With HSE06, we obtain for the (001) surface of InTaO4 (C2/m) (6.6 Å film) a mean distance to the nearest neighbour of 1.906 Å, a distance between the film's outermost nuclei of 6.579 Å and a shortest distance between two atoms of 1.711 Å.
With r2SCAN, we obtain for a (001) slab of Pd5Ag2 (C2/c) (7.1 Å thick film) a mean distance to the nearest neighbour of 2.706 Å, a distance between the film's outermost nuclei of 6.370 Å and a shortest distance between two atoms of 2.644 Å.
With r2SCAN, we obtain for a (10-10) slab of YPtSn (P-62m) (12.9 Å thick film) a mean distance to the nearest neighbour of 2.821 Å, a distance between the film's outermost nuclei of 11.33 Å and a shortest distance between two atoms of 2.720 Å.
Calculations on the (0001) surface of Mg4IrCu2 (R-3m) (21.1 Å film) with r2SCAN yield a mean distance to the nearest neighbour of 2.611 Å, a distance between the film's outermost nuclei of 19.46 Å and a shortest distance between two atoms of 2.549 Å.
Calculations on the (001) surface of Ba3SiO (Pnma) (7.4 Å film) with HSE06 yield a mean distance to the nearest neighbour of 2.714 Å, a distance between the film's outermost nuclei of 6.405 Å and a shortest distance between two atoms of 2.452 Å.
Calculations on a (010) slab of In2PSb (P21/m) (5.5 Å thick film) with r2SCAN yield a mean distance to the nearest neighbour of 2.792 Å, a distance between the film's outermost nuclei of 3.557 Å and a shortest distance between two atoms of 2.677 Å.
Calculations on a (110) slab of Y4ScAu5 (P4/mmm) (4.9 Å thick film) with r2SCAN yield a mean distance to the nearest neighbour of 2.851 Å, a distance between the film's outermost nuclei of 2.575 Å and a shortest distance between two atoms of 2.710 Å.
With r2SCAN, we obtain for a (001) slab of TiNiSi-type LaPdSn (4.0 Å thick film) a mean distance to the nearest neighbour of 2.707 Å, a distance between the film's outermost nuclei of 2.821 Å and a shortest distance between two atoms of 2.660 Å.
Calculations on a (001) slab of Ni2PtF8 (C2/m) (8.3 Å thick film) with HSE06 (remark: not the ground state) yield a mean distance to the nearest neighbour of 1.937 Å, a distance between the film's outermost nuclei of 6.778 Å and a shortest distance between two atoms of 1.896 Å.
Calculations on a (100) slab of Sc4SbTe3 (I4/mmm) (14.5 Å thick film) with r2SCAN yield a mean distance to the nearest neighbour of 2.874 Å, a distance between the film's outermost nuclei of 12.37 Å and a shortest distance between two atoms of 2.773 Å.
Calculations on a (0001) slab of TaRu3 (R-3m) (21.9 Å thick film) with r2SCAN yield a mean distance to the nearest neighbour of 2.638 Å, a distance between the film's outermost nuclei of 19.72 Å and a shortest distance between two atoms of 2.554 Å.
Calculations on a (110) slab of Ti2TaMn3 (P4/mmm) (8.4 Å thick film) with r2SCAN (remark: doubtful) yield a mean distance to the nearest neighbour of 2.587 Å, a distance between the film's outermost nuclei of 6.818 Å and a shortest distance between two atoms of 2.576 Å.
With PBEsol, we obtain for a (11-20) slab of Nb4CuGaC2 (P-6m2) (7.8 Å thick film) a mean distance to the nearest neighbour of 2.248 Å, a distance between the film's outermost nuclei of 6.249 Å and a shortest distance between two atoms of 2.075 Å.
Calculations on a sheet of VSb3Se8 (R-3m) (2 layers) with r2SCAN+D3(BJ) yield a mean distance to the nearest neighbour of 2.623 Å, a height between the outermost atoms of 9.517 Å and a mean spacing of the layers of 6.166 Å.
With r2SCAN, we obtain for a (100) slab of LaYCrN4 (P21/m) (10.5 Å thick film) a mean distance to the nearest neighbour of 1.906 Å, a distance between the film's outermost nuclei of 9.909 Å and a shortest distance between two atoms of 1.698 Å.
Calculations on a (101)-cut slab of PtAl4Ge (≈14-Å-thick layer with the outermost Al substituted by Tl, indices in the ordered crystal's lattice basis) with PBEsol yield a mean distance to the nearest neighbour of 2.583 Å, a height between the outermost atoms of 13.66 Å and a distance from a replaced site to the nearest atom of the rest of the film of 2.945 Å.
With r2SCAN, we obtain for a (11-20) slab of AgCu6 (R-3) (6.8 Å thick film) a mean distance to the nearest neighbour of 2.441 Å, a distance between the film's outermost nuclei of 5.915 Å and a shortest distance between two atoms of 2.365 Å.
Calculations on a (101) slab of V8Au (I4/mmm) (11.6 Å thick film) with r2SCAN yield a mean distance to the nearest neighbour of 2.460 Å, a distance between the film's outermost nuclei of 10.16 Å and a shortest distance between two atoms of 2.259 Å.
Calculations on a (110) slab of TiAu2Al (Fm-3m) (9.0 Å thick film) with r2SCAN yield a mean distance to the nearest neighbour of 2.731 Å, a distance between the film's outermost nuclei of 6.901 Å and a shortest distance between two atoms of 2.701 Å.
Calculations on a (110) slab of antifluorite Li2O (8.1 Å thick film) with HSE06 yield a mean distance to the nearest neighbour of 1.930 Å, a distance between the film's outermost nuclei of 6.380 Å and a shortest distance between two atoms of 1.903 Å.
Calculations on the (100) surface of Ta2MoSi2 (P4/mbm) (9.8 Å film) with r2SCAN yield a mean distance to the nearest neighbour of 2.509 Å, a distance between the film's outermost nuclei of 8.496 Å and a shortest distance between two atoms of 2.410 Å.
With HSE06, we obtain for the (110) surface of NaLiZnSe2 (C2/m) (15.2 Å film) a mean distance to the nearest neighbour of 2.532 Å, a distance between the film's outermost nuclei of 14.65 Å and a shortest distance between two atoms of 2.294 Å.
Calculations on a (010) slab of BaSr4O5 (C2/m) (5.5 Å thick film) with HSE06 yield a mean distance to the nearest neighbour of 2.404 Å, a distance between the film's outermost nuclei of 3.789 Å and a shortest distance between two atoms of 2.292 Å.
With r2SCAN, we obtain for the (110) surface of Ru2RhPt (P4mm) (3.8 Å film) a mean distance to the nearest neighbour of 2.505 Å, a distance between the film's outermost nuclei of 1.937 Å and a shortest distance between two atoms of 2.444 Å.